Calculations on the Co_Ni substitutional defect at the (011) twin boundary of MnP-type NiSi (3.01 solute atoms/nm²) with r2SCAN meta-GGA (remark: the solute's site lies off the boundary plane) yield a nearest-neighbor Co-Si distance (shortest) of 2.22 angstrom, a nearest-neighbor Co-Ni distance (shortest) of 2.60 angstrom, a QTAIM (Bader) atomic charge of the Co solute of -0.71 e and a change in grain boundary normal expansion with respect to the clean boundary of -0.05 angstrom.